HSE06 predicts that AuBr4Fr5 (I4/mmm) has an E_form of -1.55 eV atom⁻¹.
WC gives Au2Cu (Pnma) an E_form of -0.02 eV atom⁻¹.
MS-B86bl predicts that OSr2Te (Cmcm) (remark: doubtful: it includes the strain energy of another functional's geometry) has an E_form of -2.15 eV atom⁻¹.
PBEsol predicts that BaLa3 (R-3m) has an E_form of 0.08 eV atom⁻¹.
PET-OMat-S (machine-learned potential) predicts that AlCaSiZn2 (Imm2) has an E_form of -0.33 eV atom⁻¹.
HSE06 gives BiCa2F (P21/c) an E_form of -2.14 eV atom⁻¹.
r2SCAN gives NpSi (Cmcm) an E_form of -0.27 eV atom⁻¹.
PET-OMat-S (machine-learned potential) gives silver indium selenide (P3m1) an E_form of -0.36 eV atom⁻¹. Experimentally, AgInSe2 (I-42d) has a formation enthalpy of -241.8 kJ/mol.
PET-OMAD-S (machine-learned potential) predicts that Pd4Pt5Ru (P4/mmm) has an E_form of -0.04 eV atom⁻¹.
MACE-MPA-0 (machine-learned potential) predicts that CrMn5 (Amm2) has an E_form of 0.04 eV atom⁻¹.
SevenNet-0 (machine-learned potential) gives Cd3Mn3Sc2Zn (Cm) an E_form of -0.10 eV atom⁻¹.
HSE06 gives Ba2NiO4 (I4/mmm) an E_form of -1.84 eV atom⁻¹.